| Crystal | Case | Method | Remark | Energy of defect formation with the Fermi level at the gap centre [eV] | Favoured charge state with the Fermi energy at the middle of the band gap [e] | Defect formation energy of the +2 charge state for EF at the valence band edge [eV] | Defect formation energy of the +1 charge state for EF at the valence band edge [eV] | Defect formation energy of the 0 charge state for EF at the valence band edge [eV] |
|---|---|---|---|---|---|---|---|---|
| Al1 As1 | Ta_{Al}, with the pure elements as reservoirs | DFT-HSE06 | a hybrid suits this metal reservoir poorly; not checked against measurements | 2.81 | 0.00 | 1.36 | 1.79 | 2.81 |